DFT results

In3AlAs4 in #215, K dopant on an In site (K_{In}), ordered alloy
functional: DD-RSH-CAM
remark: a further charge may be stable
maximum stable charge state: 0.00 e
lowest value of q among the stable charge states: -2 e

Pb2ZrTiO6 in #160, vanadium dopant on a Pb site, lattice site of multiplicity 3 and Wyckoff letter a, bonded to 9 O, bond lengths averaging 2.77 Å
functional: DD-RSH-CAM
remark: a charge may not be stable; a further charge may be stable; this method missed its lab check
maximum stable charge state: 3 e
lowest value of q among the stable charge states: -3 e

ScAl7N8 in #8, Nb dopant on an Al site (Nb_{Al}), chemically ordered alloy, 2a site, 4 N neighbors, mean bond length 1.91 Å
functional: DD-RSH-CAM
maximum stable charge state: 2 e

GaAlSb2 in P-4m2, As on Ga's site, an ordered alloy
functional: HSE06 hybrid DFT
remark: a charge may not be stable
maximum stable charge state: 2 e

As2Se3 in #12, Sr dopant on an As site (Sr_{As}), Wyckoff position 4i, 3-fold coordinated by Se, average bond length 2.47 Å
functional: DD-RSH-CAM
remark: this method missed its lab check
maximum stable charge state: 0.00 e
lowest value of q among the stable charge states: -1 e

InAlP2 in #115, Hf dopant on an Al site (Hf_{Al})
functional: HSE06 hybrid DFT
remark: a further charge may be stable; this method missed its lab check
maximum stable charge state: 1 e
lowest value of q among the stable charge states: 0.00 e

Al4Sb3As in #215, F dopant on a Sb site (F_{Sb}), ordered alloy
functional: HSE06 hybrid DFT
maximum stable charge state: 2 e

Si2CN4 in #41, Be dopant on a Si site (Be_{Si})
functional: r²SCAN with HSE06 band edges
remark: a further charge may be stable
maximum stable charge state: 0.00 e
lowest value of q among the stable charge states: -2 e

MgZn7Se8 in #216, Ru dopant on a Zn site (Ru_{Zn}), ordered-alloy cell, site 4b, Se coordination number 4, mean interatomic distance to these Se atoms 2.47 Å
functional: HSE06 hybrid DFT
maximum stable charge state: 2 e
lowest value of q among the stable charge states: -1 e

tetragonal BaTiO3 in P4mm, Ag on Ti's site
functional: HSE06 hybrid DFT
remark: the perfect host is probably unstable at 0 K
maximum stable charge state: 1 e
lowest value of q among the stable charge states: -3 e

InAl3As4 in #215, Be dopant on an Al site (Be_{Al}), ordered alloy
functional: HSE06 hybrid DFT
remark: not checked against measurements
maximum stable charge state: 0.00 e
lowest value of q among the stable charge states: -1 e

Al2SbAs in #115, interstitial P atom (P_{i}), ordered alloy
functional: DD-RSH-CAM
remark: a lower state may be missing; this method missed its lab check
maximum stable charge state: 1 e
lowest value of q among the stable charge states: -1 e